Calculations on PdPtFe2 (Cmmm) (at a pressure of 2 GPa) with DFT-PBEsol yield a largest Fe–ligand distance in the first coordination shell of 2.673 angstrom and a change in cell volume of -0.922 %.

Calculations on GaLuO3 (P63/mmc) with DFT-PBEsol yield a me* of 0.30 m₀.

Calculations on NbTaLi2O6 (R-3) ((0001) in-plane biaxial strain of +1%) with DFT-PBE yield a volume per atom of 11 A^3/atom.

Calculations on α-PbCsI3 (Pm-3m) with HSE06@PBE yield a theoretical energy gap of 1.9 eV.